Hf3N (R-3c) / PET-MAD-S 1.6 (machine-learned potential) / elastic stiffness constant C44: 102.3 GPa / νH: 0.228 / longitudinal wave speed cL in a polycrystal: 4.499 km/s / polycrystalline transverse sound velocity: 2.670 km/s / Debye characteristic temperature from elastic data: 341.4 K
TiAl4 (I4/mmm, #139) / PET-OMAD-S (machine-learned potential) / elastic stiffness constant C44: 34.22 GPa / νH: 0.304 / longitudinal wave speed cL in a polycrystal: 6.462 km/s / polycrystalline transverse sound velocity: 3.431 km/s / Debye characteristic temperature from elastic data: 452.5 K
AgCu2SbS4 (I-42m, #121) / SevenNet-l3i5 (machine-learned potential) / elastic stiffness constant C44: 18.51 GPa / νH: 0.391 / longitudinal wave speed cL in a polycrystal: 4.220 km/s / polycrystalline transverse sound velocity: 1.785 km/s / Debye characteristic temperature from elastic data: 216.3 K
Mg2HfZn3 (P4/mmm, #123) / PET-MAD-S 1.6 (machine-learned potential) / elastic stiffness constant C44: 65.02 GPa / νH: 0.271 / longitudinal wave speed cL in a polycrystal: 4.203 km/s / polycrystalline transverse sound velocity: 2.356 km/s / Debye characteristic temperature from elastic data: 301.5 K